DFT results

## TiCr4Mo2 in No. 166
r²SCAN results
calculated density: 8.041 g cm⁻³
mean nearest-neighbour (NN) spacing: 2.498 angstrom
lattice constant a: 4.200 angstrom
cell length c: 18.16 angstrom
average distance from the Ti site to its 8 nearest neighbors: 2.616 angstrom

## VMoB2 in No. 9
GAM results
near-Fermi-level density of states (DOS, window half-width ≈ 0.4 eV): 0.453 states/eV per atom

## Pb5Ge6C in No. 6
HSE12 results
near-Fermi-level density of states (DOS, window half-width ≈ 0.4 eV): 0.321 states/eV per atom

## Ta2Ni2Zn3 in C2/m
MACE-MPA-0 (machine-learned potential) results
compression modulus: 137 GPa

## ScPdGa in No. 187
PBEsol+DMFT results
largest long-lived d-shell local moment in the paramagnetic state: 0.015 Bohr magnetons
max. instantaneous d moment: 0.750 Bohr magnetons
quasi-particle mass in units of the bare band mass: 1.008

## PtSi4 in No. 68
SevenNet-l3i5 (machine-learned potential) results
arithmetic mean of the Voigt and Reuss shear moduli: 29.60 GPa
polycrystalline Young's modulus (Hill): 81.94 GPa
Poisson's ratio (Hill): 0.384
aggregate compressional wave velocity VP: 4.929 km/s
transverse elastic wave velocity in the polycrystal: 2.137 km/s
Debye temperature from elastic constants: 286.7 K

## AuVF6 in R-3
PET-MAD-S 1.6+D3(BJ) (machine-learned potential) results
formation energy per atom: -2.31 eV/atom

## HfAgCuAl in No. 216
r²SCAN results
average volume per atom: 16.1 Å³ per atom